Simulation summary

HfTi3B8 (space group P6/mmm) | MS2 (remark: doubtful: it includes the strain energy of another functional's geometry) | formation energy referenced to the P6/mmm phases of TiB2 and HfB2 16.89 meV/atom